| crystal | space group | case | functional | remark | result |
|---|---|---|---|---|---|
| layered perovskite Sr₂VO₄(001) surface | - | 12.6 Å thick | DFT-r2SCAN | - | WF 2.01 eV |
| Ga₂BAl₃N₆ | P31m | - | DFT-r2SCAN | - | ΔHf -1.20 eV per atom |
| titanium niobium silicide (Ti₇Nb₃Si₆) | P6̄2m | substitutional hafnium on the titanium site (Hf_Ti) (15-fold site), 1 out of 14 | LAK | doubtful: it includes the strain energy of another functional's geometry | substitution energy -0.14 eV |
| HfNbCN | R3m | substitutional sulfur on the nitrogen site (S_N), 1 out of 7 | DFT-r2SCAN | - | N(E) within ~0.4 eV of EF 0.315 states/eV per atom |
| ZrTaTe4 | P-3m1 | Br substituting for Te (next to 3 Zr), 25% Br | rev-vdW-DF2 | - | N(E) within ~0.4 eV of EF 0.541 states/eV per atom |
| CuPt-ordered InGaP₂(112̄0) surface | R3m | 6.1 Å thick | DFT-PBE | - | ionization energy 5.31 eV |
| titanium monosilicide(100) surface | Cmmm | 9.0 Å thick | DFT-PBE | doubtful: it includes the strain energy of another functional's geometry | surface energy γ 1.46 J/m2 |
| cadmium tin sulfide (CdSn₅S₆) | Pm | neutral cadmium-on-tin antisite (Cd_Sn) (site 3 of 5), 24-atom simulation cell, with respect to the elemental phases | optB86b-vdW | doubtful: it includes the strain energy of another functional's geometry | ΔEf 0.50 eV |
| silver titanium germanide (AgTiGe) | P6̄2m | (101̄0)-oriented surface, 5.8 Å thick | DFT-PBE | - | magnetic moment 0.07 μB/atom |
| GeAsSe | - | neutral germanium-on-arsenic antisite (Ge_As) in a sheet, 24-atom simulation cell, with respect to the elemental phases | DFT-PBEsol | doubtful: it includes the strain energy of another functional's geometry | ΔEf 0.94 eV |
| Hf3C2N | I4/mmm | (110) surface, 4.6 Å film | DFT-PBEsol | - | mean distance to the closest neighbouring atom 2.192 Å; film thickness (nucleus to nucleus) 2.293 Å; shortest interatomic contact 2.145 Å |
| platinum digermanide(010) surface | Pnnm | 9.4 Å thick | rSCAN | - | WF 4.76 eV |
| TaV3P4 | Cm | - | DFT-PBEsol | - | D_calc 6.996 g cm⁻³; mean distance to the closest neighbouring atom 2.381 Å; a 11.16 Å; lattice parameter b 3.209 Å; c 6.327 Å; angle between the a and c axes of the conventional cell 106.4 deg |
| copper indium tin oxide (CuInSn₂O₆) | R3 | - | SCAN | - | calculated VBM–CBM gap 0.00 eV |
| BaTiO3 | Amm2 | neutral H interstitial, 30-atom cell, from the pure elements | DFT-r2SCAN | doubtful: it includes the strain energy of another functional's geometry | ΔEf 1.25 eV |
| indium gallium aluminum nitride (InGaAlN₃) | P2₁ | (100)-oriented surface, 9.8 Å thick | PBE0@PBE | - | calculated minimum direct band gap 3.203 eV |
| indium sulfide(0001) surface | R3̄c | 11.7 Å thick | PBE+D3(BJ) | doubtful: it includes the strain energy of another functional's geometry | surface energy γ 0.35 J/m2 |
| TaNbC | P3m1 | (11-20) surface, 7.8 Å film | DFT-PBEsol | - | WF 3.56 eV |
| Ni₂GeSi(100) surface | Pmn2₁ | 5.1 Å thick | SevenNet-0 (machine-learned potential) | - | surface energy γ 1.27 J/m2 |
| tetragonal tin monophosphide(100) surface | - | 5.7 Å thick | RPBE | - | calculated VBM–CBM gap 0.00 eV |
| lutetium fluoride(112̄0) surface | P3̄m1 | 3.9 Å thick | WC | - | ionization energy 9.03 eV |
| yttrium indium nitride (YIn₃N₄) | Pm3̄m | substitutional oxygen on the nitrogen site (O_N) (next to 4 In and 2 Y), 1 out of 16 | DFT (LDA) | - | a 4.686 Å; average bond length at the dopant site (6 nearest neighbors) 2.390 Å; per-atom volume change ΔV/V0 0.926 % |
| α-lithium aluminate(112̄0) surface | R3̄m | 11.2 Å thick | DFT-r2SCAN | - | calculated VBM–CBM gap 4.27 eV |
| tungsten molybdenum sulfide (WMoS₄) | Cm | two-dimensional structure, 2 layers thick | r²SCAN+D3(BJ) | - | cleaving energy 0.47 J/m2 |